Simulation summary

## WZrGe<sub>2</sub> (space group P-6m2), at the lattice parameters of WTiGe<sub>2</sub>
vdW-DF3-opt2 results
Fermi-surface average of v<sub>F</sub>: 3.906 10⁵ m/s

## LaGa<sub>2</sub>Sb (space group P4/mmm)
rev-vdW-DF2 results
remark: doubtful
Fermi-surface average of v<sub>F</sub>: 5.686 10⁵ m/s